DFT results

Task: estimate the HSE06 ΔSCF on r²SCAN+rVV10 geometries result for a surface Al atom (bonded to 4 O, and to O of the adsorbate; 3.2 Å below the adsorbate-free surface's top heavy atom; one of 2 alike) beside reacted MeCHO (bonded to the surface, from which H2O came loose) on amorphous Al2O3 with 7.2 OH groups/nm² (adsorption density 0.90 nm⁻²) (remark: one small patch, and a learned potential made the glass; the surface is metastable, as it has a lower form; other products may be lower).
Answer: Al 2p3/2 core-level shift with respect to the substrate line 0.54 eV

Task: estimate the PBEsol ΔSCF on r²SCAN+rVV10 geometries result for a surface Al atom (bonded to 6 Ru and 4 Al, and to Al of the adsorbate; 0.1 Å below the adsorbate-free surface's top heavy atom) beside intact adsorbed AlEt3 on clean (110)-oriented RuAl surface (adsorption density 1.00 nm⁻²) (remark: its lab check passed, but had no case like this).
Answer: Al 2p3/2 core-level shift with respect to the substrate line 0.16 eV

Task: estimate the PBEsol ΔSCF on r²SCAN+rVV10 geometries result for a surface Al atom (bonded to 3 N; 0.9 Å below the adsorbate-free surface's top heavy atom) beside reacted NF3 (split into N (on N) and 3 × F (on Al)) on clean (10-10)-oriented AlN surface (adsorption density 1.08 nm⁻²) (remark: its lab check passed, but had no case like this; other products may be lower).
Answer: Al 2p3/2 core-level shift with respect to the substrate line 0.68 eV

Q: What does r²SCAN ΔSCF on r²SCAN+rVV10 geometries give for a surface Al atom (bonded to 6 Ni and 2 Al, and to C of the adsorbate; 0.2 Å above the adsorbate-free surface's top heavy atom) beside intact adsorbed CF3 on bare NiAl(110) (coverage 1.08 per nm²) (remark: its lab check passed, but had no case like this; at best metastable, as a reacted form is lower)?
A: The Al 2p3/2 core-level shift with respect to the substrate line is -0.17 eV, the initial-state contribution to the Al 2p3/2 core-level shift relative to the substrate peak is -0.12 eV and the final-state relaxation term in BE(Al 2p3/2) − BE(substrate Al 2p3/2) is -0.05 eV.